Computed values

crystal	symmetry	method	result
CeGaSi2	P-3m1	GGA-PBEsol	base-10 logarithm of the Kondo temperature in K 2.4; probability of the Ce 4f⁰ configuration (Kondo model) 7 %; mean 4f hybridization function Δ(E) between EF − 3 eV and EF 85 meV
trigonal Li3NbO4	P3121	r²SCAN	ΔEf -2.61 eV/atom